Calculated properties

monoclinic manganese metavanadate by r²SCAN+U → electric field gradient (EFG) Vzz at manganese nuclei -4.83 ×10²¹ V/m², EFG asymmetry parameter η at the Mn site 0.96, magnitude of CQ(Mn) 38.5 MHz, highest-frequency Mn NQR line 10.3 MHz, electric field gradient (EFG) Vzz at vanadium nuclei 5.15 ×10²¹ V/m², EFG asymmetry parameter η at the V site 0.33